Computed values

When an O atom (neighbours In at 2.08 Å (which has 4 O), In at 2.10 Å (5 O), In at 2.23 Å (5 O), In at 2.56 Å (6 O)) in InGaZnO4 in a low-density amorphous state at 4.75 g/cm³ (defect-free quenched configuration #1, spectral broadening 1 eV, measured ZnO peak used as the energy calibration standard) is calculated with r2SCAN with a full core hole (remark: such values missed their lab check; a learned potential made the glass), the O K-edge onset energy (σ = 0.25 Mb) is 531.49 eV, the centroid energy of the O K-edge absorption spectrum between 528 and 548 eV is 538.33 eV, the energy of the 1st of 4 peaks in the oxygen K-edge X-ray absorption spectrum is 532.7 eV, the energy of the 2nd of 4 peaks in the O K-edge XANES is 538.6 eV, the energy position of peak 3 of 4 in the O K-edge absorption spectrum is 540.5 eV and the energy of the 4th of 4 peaks in the oxygen K-edge X-ray absorption spectrum is 546.1 eV.